Computed values

Ba2Zn2P2O in C2/m
functional: DFT (r2SCAN)
mean polar LO phonon energy: 36 meV

SrHfO3 in R-3, no. 148
functional: DFT (r2SCAN)
remark: without LO-TO splitting
maximum zone-center phonon frequency (no LO-TO splitting): 665 cm⁻¹